Computed values

formula	symmetry	theory	E$_{form}$ [eV atom⁻¹]	experimental value
Hf$_3$Si$_5$	Cmcm	r2SCAN meta-GGA	-0.6	-
SnO2	I4/m	r2SCAN+U+rVV10	-1.9	SnO2 (rutile, P42/mnm): formation enthalpy = -138.8 kcal/mol